Q: What does GGA-PBEsol give for a (11-20) slab of ordered InP0.2As0.8 (R3m, #160) (8.6 Å thick film)?
A: The mean NN distance is 2.593 Å, the slab thickness between the outermost nuclei is 7.067 Å and the minimum atomic pair distance r_min is 2.518 Å.

Q: What does GGA-PBE give for a (001) slab of Ir2Al9 (P2_1/c, #14) (4.4 Å thick film)?
A: The mean NN distance is 2.458 Å, the slab thickness between the outermost nuclei is 4.089 Å and the minimum atomic pair distance r_min is 2.400 Å.

Task: estimate the GGA-PBEsol result for the (010) surface of α-Bi2O3 (P21/c) (8.1 Å film).
Answer: mean NN distance 2.126 Å, slab thickness between the outermost nuclei 7.248 Å and minimum atomic pair distance r_min 2.106 Å

Q: What does GGA-PBE give for a (100) slab of Zr2Ni2In (P4/mbm, #127) (7.2 Å thick film)?
A: The mean NN distance is 2.584 Å, the slab thickness between the outermost nuclei is 5.596 Å and the minimum atomic pair distance r_min is 2.492 Å.

Q: What does PBE+D3(BJ) give for a sheet of MoSTe (Cm) (2 layers)?
A: The mean NN distance is 2.502 Å, the geometric thickness (center to center of the outermost atoms) is 10.43 Å and the average layer-to-layer distance is 6.703 Å.

Task: estimate the LDA result for a (001) slab of LiZn (Fd-3m, #227) (8.9 Å thick film).
Answer: mean NN distance 2.531 Å, slab thickness between the outermost nuclei 7.967 Å and minimum atomic pair distance r_min 2.465 Å

Q: What does GGA-PBEsol give for the (110) surface of GdYN2 (P4/mmm) (4.9 Å film)?
A: The mean NN distance is 2.247 Å, the slab thickness between the outermost nuclei is 2.397 Å and the minimum atomic pair distance r_min is 2.227 Å.

Q: What does GGA-PBEsol give for a (100) slab of AgNiIn (I4mm, #107) (6.3 Å thick film)?
A: The mean NN distance is 2.584 Å, the slab thickness between the outermost nuclei is 4.610 Å and the minimum atomic pair distance r_min is 2.537 Å.